the reaction C2H6* → C2H5* + H* on Co/Si-terminated CoSi(100) / optB88-vdW//rev-vdW-DF2 (remark: not checked against measurements) / reaction energy E_rxn, non-interacting separate adsorbates: 0.25 eV
Cl/TiN(100) with 5.6 Cl atoms nm⁻² adsorbed on the originally clean surface, 0.71 nm² cell / r2SCAN+rVV10 (remark: from a provisional projection) / mean ICOHP per Cl-Ti bond, added Cl with 1 Ti neighbors: -4.84 eV / ⟨ICOBI⟩(Cl–Ti), added Cl, CN_Ti = 1: 0.97